Task: estimate the ωB97X-D3(BJ) result for gaseous WF5(NEt2)⁻ (doublet, anion of: (diethylamido)pentafluorotungsten).
Answer: Hirshfeld charge on the W atom 0.67 e, least positive Hirshfeld charge on one F atom -0.34 e, most positive Hirshfeld charge on one F atom -0.26 e, Hirshfeld charge on the diethylamido ligand -0.26 e, Hirshfeld spin population on the W atom 0.79 and lowest Hirshfeld spin population on one F atom 0.03